interface between a-Sr0.7Ga0.3O1.15 and GaN by dielectric-dependent PBE0 (remark: a learned potential made the glass) → calculated insulator gap 4.998 eV
interface between a-Al0.9Ta0.1O1.6 and GaN by dielectric-dependent PBE0 (remark: a learned potential made the glass) → calculated insulator gap 7.155 eV
interface between a-Be0.7Si0.3O1.3 and GaN by dielectric-dependent PBE0 (remark: a learned potential made the glass) → calculated insulator gap 8.556 eV
amorphous Si0.9Ba0.1O1.9 on 4H-SiC by dielectric-dependent PBE0 (remark: a learned potential made the glass) → calculated insulator gap 8.278 eV
interface between a-Si0.5Ta0.5O1.93N0.21 and GaN by dielectric-dependent PBE0 (remark: a learned potential made the glass) → calculated insulator gap 6.152 eV
amorphous B2O3 on monolayer MoTe2 by dielectric-dependent PBE0 (remark: a learned potential made the glass; this method failed its lab check) → calculated insulator gap 10.383 eV
amorphous Si0.6Dy0.4O1.54N0.17 on GaN by dielectric-dependent PBE0 (remark: a learned potential made the glass; 4f levels left out) → calculated insulator gap 6.723 eV
interface between a-B2Ba2O5 and GaN by dielectric-dependent PBE0 (remark: a learned potential made the glass) → calculated insulator gap 5.953 eV
interface between a-Ho0.8Mg0.2O1.4 and InGaP2 by dielectric-dependent PBE0 (remark: a learned potential made the glass; this method failed its lab check; 4f levels left out) → calculated insulator gap 5.538 eV
interface between a-Be0.7Y0.3O1.15 and GaN by dielectric-dependent PBE0 (remark: a learned potential made the glass) → calculated insulator gap 6.939 eV
interface between a-Y0.9Ta0.1O1.6 and 1L-MoSe2 by dielectric-dependent PBE0 (remark: a learned potential made the glass; this method failed its lab check) → calculated insulator gap 5.731 eV
interface between a-Lu2Ti2O7 and GaN by dielectric-dependent PBE0 (remark: a learned potential made the glass) → calculated insulator gap 5.146 eV
interface between a-Hf0.8Si0.2O2 and SiGe by dielectric-dependent PBE0 (remark: a learned potential made the glass; this method failed its lab check) → calculated insulator gap 6.599 eV
interface between a-Tm2O3 and 4H-SiC by dielectric-dependent PBE0 (remark: a learned potential made the glass; 4f levels left out) → calculated insulator gap 5.660 eV
interface between a-Hf0.6La0.4O1.8 and Si by dielectric-dependent PBE0 (remark: a learned potential made the glass; this method failed its lab check) → calculated insulator gap 5.835 eV
interface between a-Lu2O3 and Ga2AsSb by dielectric-dependent PBE0 (remark: a learned potential made the glass; this method failed its lab check) → calculated insulator gap 5.494 eV
interface between a-Al2Si2O7 and Si by dielectric-dependent PBE0 (remark: a learned potential made the glass; this method failed its lab check) → calculated insulator gap 8.555 eV
interface between a-Ca2Nb2O7 and 4H-SiC by dielectric-dependent PBE0 (remark: a learned potential made the glass) → calculated insulator gap 6.002 eV
interface between a-B0.9Si0.1O0.34N0.8 and 4H-SiC by dielectric-dependent PBE0 (remark: a learned potential made the glass) → calculated insulator gap 6.214 eV
amorphous Mg0.9Be0.1O1 on GaN by dielectric-dependent PBE0 (remark: a learned potential made the glass) → calculated insulator gap 5.895 eV
interface between a-Hf2La2O7 and InGaP2 by dielectric-dependent PBE0 (remark: a learned potential made the glass; this method failed its lab check) → calculated insulator gap 5.764 eV
interface between a-Tb2O3 and 1L-WS2 by dielectric-dependent PBE0 (remark: a learned potential made the glass; this method failed its lab check; 4f levels left out) → calculated insulator gap 5.158 eV
amorphous Ta2O5 on Ge by dielectric-dependent PBE0 (remark: a learned potential made the glass; this method failed its lab check) → calculated insulator gap 5.679 eV
interface between a-Sr0.6Nd0.4O1.2 and 4H-SiC by dielectric-dependent PBE0 (remark: a learned potential made the glass; 4f levels left out) → calculated insulator gap 4.479 eV